compound & symmetry & system & functional & remark & highest long-lived on-site d-electron moment in the paramagnetic (PM) phase [Bohr magnetons] & max. instantaneous d moment [Bohr magnetons] & quasiparticle mass enhancement \\
\hline
orthorhombic MnCo & Cmmm, no. 65 & - & PBEsol+DMFT & not the ground state & 1.398 & 2.440 & 2.349 \\
monoclinic Hf2ZrTi3N6 & C2/m, no. 12 & under an applied pressure of 6 GPa & PBEsol+DMFT & - & 0.117 & 1.436 & 1.145 \\